First-principles data

[r2SCAN+U] B₂InLaO₆ (R-3): ρ_calc = 5.08 g/cm^3, E_compound − E_competing phases = 26 meV atom⁻¹